crystal; space group; system; theory; difference in total spin moment between the defective and perfect supercells, M(defect) − M(perfect) [μ_B]
Ni; Fm-3m; vacancy of Ni; RPBE; -0.6
Co; Fm-3m; vacancy; DFT-PBEsol; -1.1